Simulation summary

According to r2SCAN+rVV10, the reaction C2H4(g) → C2H4* (addition to dangling bonds; one C atom bonds to the bare site) at a bare C atom at a step's edge on otherwise H-terminated 4H-SiC(0001) with bilayer steps (a neighbouring C bears H, 2.62 nm² cell) has a TS distance between the two C atoms that become bonded of 2.25 Å and a lower bound on the magnitude of the imaginary frequency at the transition state of 333 cm^-1. According to transition-state theory on HSE06-D3(BJ)//r2SCAN+rVV10, bis(cyclopentadienyl)dihydridomolybdenum adsorbed on a full inhibitor layer of bis(dimethylamino)dimethylsilane (bound by SiMe2(NMe2)2 + H* → SiC4H12N* + C2H7N; 1.8 per nm²) on amorphous Al2O3 with 7.2 OH per nm² (1.11 nm² cell) (remark: not checked against measurements; one patch of a glass that a learned potential made; the slab has a lower form; with estimated vibrations) has a kB T² d ln k_des/dT for molecular desorption at 250 °C of 0.53 eV, a log10 of the rate coefficient for molecular desorption in s⁻¹ at 150 °C of 10.7, a log10 of the rate coefficient for molecular desorption in s⁻¹ at 250 °C of 12.0 and a log10 of the rate coefficient for molecular desorption in s⁻¹ at 350 °C of 12.8. According to a collision-limit estimate on ωB97M-V//PBE0-D3(BJ) with Lindemann falloff, the gas-phase reaction BHF2 → BF2 + H (remark: not checked against measurements) has an upper bound on the rate constant as log10(k/s⁻¹), 300 °C, 100 Pa N2 of -29.3. According to ωB97M-V/SMD//B3LYP-D4, Ge–Si bond oxidation by peracetic acid (PAA) in water for the Ge(OSiH3)2(SiH3)-SiH3 cluster model of SiGe beneath its native oxide (3 further explicit waters, etchant at 1 mol/L, an alternative to the lowest path found, one-step oxidation) (remark: this method missed its lab check; ωB97M-V's barriers for Ge and SiGe are far above those from measured etch rates) has an activation free energy at 25 °C (largest rise from the reactants or any earlier minimum) of 92.3 kJ/mol.